According to r2SCAN+rVV10, the reaction Ru(tmm)(CO)3 → Ru(tmm)(CO)2* + CO* (Ru(tmm)(CO)3 = tricarbonyl(trimethylenemethane)ruthenium) at a full inhibitor layer of diethyl sulfide (bound by Et2S → C2H5S* + C2H5*; 2.5 per nm²) on clean Ru(0001) (1.57 nm² periodic slab model) (remark: not checked against measurements; the inhibitors move aside, over an unknown barrier; the top may be a constrained point on the way into the layer) has an energy of the transition state with respect to the separated reactants of 0.39 eV and a change in transition-state energy due to the inhibitor (inhibited − uninhibited, most favorable site on each) of 4.33 eV.
According to optB88-vdW//r2SCAN+rVV10, the reaction Mo(CO)6 → Mo(CO)5* + CO* at a full inhibitor layer of hexafluoroacetylacetone (enol) (bound by Hhfac → C5HO2F6* + ½ H2; 2.8 per nm²), less one molecule per cell, on TiN (100), bare (1.78 nm² periodic slab model) (remark: not checked against measurements; its electronic state is in doubt) has an energy of the transition state with respect to the separated reactants of 0.87 eV, an Ea from the adsorbed state of 1.50 eV, a change in transition-state energy due to the inhibitor (inhibited − uninhibited, most favorable site on each) of 1.69 eV and an E(adsorbed products) − E(separated reactants) of 0.08 eV.
At the rev-vdW-DF2//r2SCAN+rVV10 level, the reaction O-H* + Ru(EtCp)2 → O-Ru(EtCp)* + EtCpH (Ru(EtCp)2 = bis(ethylcyclopentadienyl)ruthenium) at a full inhibitor layer of acetic acid (bound by AcOH + OH* → C2H3O2* + H2O; 3.8 per nm²), less one molecule per cell, on model Ru native oxide: disordered RuO2 overlayer on Ru(0001), 3.8 OH per nm² (1.57 nm² periodic slab model) (remark: not checked against measurements; its electronic state is in doubt; one patch of a glass that a learned potential made; the reference layer relaxed to a lower form) shows an energy of the transition state with respect to the separated reactants of 1.36 eV, an Ea from the adsorbed state of 2.13 eV, a change in transition-state energy due to the inhibitor (inhibited − uninhibited, most favorable site on each) of 0.90 eV, an E(adsorbed products) − E(separated reactants) of 0.44 eV and an overall reaction energy, separated reactants to separated products of 1.37 eV.
According to ωB97M-V//r2SCAN+rVV10, the reaction O-H* + LaCp3 → O-La(C5H5)2* + CpH (LaCp3 = tris(cyclopentadienyl)lanthanum) at a full inhibitor layer of (dimethylamino)trimethylsilane (bound by SiMe3(NMe2) + H* → SiC3H9* + C2H7N; 2.8 per nm²), less one molecule per cell, on a-SiO2 with a surface OH coverage of 4.1 per nm² (1.45 nm² periodic slab model) (remark: not checked against measurements; one patch of a glass that a learned potential made; the slab has a lower form) has an energy of the transition state with respect to the separated reactants of -0.32 eV, an Ea from the adsorbed state of 0.88 eV, a change in transition-state energy due to the inhibitor (inhibited − uninhibited, most favorable site on each) of 0.48 eV, an E(adsorbed products) − E(separated reactants) of -0.92 eV and an overall reaction energy, separated reactants to separated products of -0.46 eV.
According to r2SCAN+rVV10, the reaction Ru(tmm)(CO)3 → Ru(CO)3* + tmm* (Ru(tmm)(CO)3 = tricarbonyl(trimethylenemethane)ruthenium) on O-precovered Mo(110) (θ = 0.5 ML, threefold hollows, 2×1 structure) (1.12 nm² periodic slab model) (remark: this method missed its lab check on barriers; crowded by its periodic images) has an energy of the transition state with respect to the separated reactants of -0.57 eV and a largest barrier from any local minimum along the path of 0.88 eV.
According to HSE06-D3(BJ)//r2SCAN+rVV10, the reaction [C6H5N]H* + ZnEt2 → [C6H5N]ZnEt* + C2H6 (ZnEt2 = diethylzinc) at a full inhibitor layer of aniline (bound by aniline + OH* → C6H6N* + H2O; 4.2 per nm²) on a-HfO2 with a surface OH coverage of 6.7 per nm² (1.19 nm² periodic slab model) (remark: not checked against measurements; one patch of a glass that a learned potential made) has an energy of the transition state with respect to the separated reactants of 1.23 eV, an Ea from the adsorbed state of 1.85 eV, an E(adsorbed products) − E(separated reactants) of -0.30 eV and an overall reaction energy, separated reactants to separated products of -0.35 eV.
According to ωB97M-V//r2SCAN+rVV10, the reaction Ru(tmm)(CO)3 → Ru(tmm)(CO)2* + CO (Ru(tmm)(CO)3 = tricarbonyl(trimethylenemethane)ruthenium) at a full inhibitor layer of aniline (bound by aniline → C6H6N* + H*; 2.7 per nm²), less one molecule per cell, on bare noncrystalline Al2O3 (1.11 nm² periodic slab model) (remark: not checked against measurements; an unconfirmed saddle; one patch of a glass that a learned potential made) has an energy of the transition state with respect to the separated reactants of 0.83 eV, an Ea from the adsorbed state of 1.85 eV and a change in transition-state energy due to the inhibitor (inhibited − uninhibited, most favorable site on each) of 1.00 eV.
At the rev-vdW-DF2//r2SCAN+rVV10 level, the reaction Hf(NMe2)4 → Hf(NMe2)3* + NMe2* (Hf(NMe2)4 = tetrakis(dimethylamido)hafnium) at a full inhibitor layer of CF3C2H4SH (bound by CF3C2H4SH → C3H4SF3* + ½ H2; 6.1 per nm²), less one molecule per cell, on clean W(110) (1.48 nm² periodic slab model) (remark: not checked against measurements; a surface atom is drawn up, over an unknown barrier; from a constrained structure, not a true saddle; the reference layer relaxed to a lower form) shows an energy of the transition state with respect to the separated reactants of 4.86 eV, an Ea from the adsorbed state of 5.35 eV and a change in transition-state energy due to the inhibitor (inhibited − uninhibited, most favorable site on each) of 7.86 eV.
According to HSE06-D3(BJ)//r2SCAN+rVV10, the reaction C4H9S* + H2 → BuSH + H* at a full inhibitor layer of butanethiol (bound by BuSH + OH* → C4H9S* + H2O; 5.7 per nm²) on wurtzite CoO(0001) with 5.7 bridging OH per nm² (a model of native cobalt oxide) (1.40 nm² periodic slab model) (remark: r2SCAN+rVV10 missed its lab check on layers' densities and losses; a higher saddle may lie on the way; an unconfirmed saddle; the reference surface relaxed to a lower form; the surface rearranged as it relaxed) has an energy of the transition state with respect to the separated reactants of 1.30 eV.
According to HSE06-D3(BJ)//r2SCAN+rVV10, the reaction Ru(tmm)(CO)3 → RuC7H6O3* (in which the surface's O-H bond parts; Ru(tmm)(CO)3 = tricarbonyl(trimethylenemethane)ruthenium) at a full inhibitor layer of butanethiol (bound by BuSH + OH* → C4H9S* + H2O; 5.8 per nm²) on hydroxylated hexagonal La2O3(0001), with 10.0 OH per nm² (1.20 nm² cell) (remark: not checked against measurements; from a constrained structure, not a true saddle; the slab has a lower form; the surface has many forms, and lower ones may exist) has an energy of the transition state with respect to the separated reactants of 5.38 eV, an Ea from the adsorbed state of 5.70 eV and a change in transition-state energy due to the inhibitor (inhibited − uninhibited, most favorable site on each) of 5.60 eV.
At the optB88-vdW//r2SCAN+rVV10 level, the reaction [C6H5N]H* + Hf(NMe2)4 → [C6H5N]Hf(NMe2)3* + HNMe2 (Hf(NMe2)4 = tetrakis(dimethylamido)hafnium) at a full inhibitor layer of aniline (bound by aniline → C6H6N* + ½ H2; 3.9 per nm²), less one molecule per cell, on clean Cu(100) (1.01 nm² periodic slab model) (remark: not checked against measurements) shows an energy of the transition state with respect to the separated reactants of -0.04 eV, an Ea from the adsorbed state of 1.29 eV, an E(adsorbed products) − E(separated reactants) of -0.89 eV and an overall reaction energy, separated reactants to separated products of -0.04 eV.
At the optB88-vdW//r2SCAN+rVV10 level, the reaction O-H* + HfCl4 → O-HfCl3* + HCl at a full inhibitor layer of trimethoxy(propyl)silane (bound by Si(nPr)(OMe)3 + H* → SiC5H13O2* + CH4O; 2.0 per nm²), less one molecule per cell, on amorphous WO3 surface bearing 4.1 OH groups per square nanometer, a model of the native oxide on W metal (1.46 nm² periodic slab model) (remark: not checked against measurements; an unconfirmed saddle; one patch of a glass that a learned potential made) shows an energy of the transition state with respect to the separated reactants of -0.29 eV, an Ea from the adsorbed state of 1.31 eV and a change in transition-state energy due to the inhibitor (inhibited − uninhibited, most favorable site on each) of 0.50 eV.
At the ωB97M-V//r2SCAN+rVV10 level, the reaction N-H* + Hf(NMe2)4 → N-Hf(NMe2)3* + HNMe2 (Hf(NMe2)4 = tetrakis(dimethylamido)hafnium) at a full inhibitor layer of 1,2-ethanedithiol (bound by ethanedithiol + NH2* → C2H5S2* + NH3; 3.4 per nm²) on a-Si3N4 with 4.3 NH2/nm² and 4.3 NH/nm² (1.16 nm² periodic slab model) (remark: not checked against measurements; an unconfirmed saddle; its edge-sharing tetrahedra may be unusually reactive; one patch of a glass that a learned potential made; the reference layer relaxed to a lower form; the slab has a lower form) shows an energy of the transition state with respect to the separated reactants of 1.10 eV, an Ea from the adsorbed state of 2.01 eV and a change in transition-state energy due to the inhibitor (inhibited − uninhibited, most favorable site on each) of 2.09 eV.
According to r2SCAN+rVV10, the reaction Mo(PhEt)(PhEt·H)* + H2 → MoH(PhEt)(PhEt·H)* + H* (with that H on an atom that held the fragment) on amorphous Ta2O5 with 4.7 OH per nm², carrying the product of O-H* + Mo(PhEt)2 → O-Mo(PhEt)(PhEt·H)* (1.27 nm² cell) (remark: not checked against measurements; a higher saddle may lie on the way; a lower path may exist; one patch of a glass that a learned potential made; the precursor's own reaction is doubtful; the reference surface isn't in its lowest form; the slab has a lower form; the surface rearranged as it relaxed) has an energy of the transition state with respect to the separated reactants of 1.17 eV.
According to optB88-vdW//r2SCAN+rVV10, the reaction MoCl5 → MoCl4* + Cl* at a full inhibitor layer of 3-hexyne (bound by hexyne → C6H9* + ½ H2; 3.2 per nm²) on bare cubic TaN(100), distorted (1.54 nm² cell) (remark: not checked against measurements; from a constrained structure, not a true saddle; its electronic state is in doubt; the ideal slab's distortion is peculiar to this cell; the inhibitors move aside, over an unknown barrier; the top may be a constrained point on the way into the layer) has an energy of the transition state with respect to the separated reactants of 0.19 eV and a change in transition-state energy due to the inhibitor (inhibited − uninhibited, most favorable site on each) of 6.93 eV.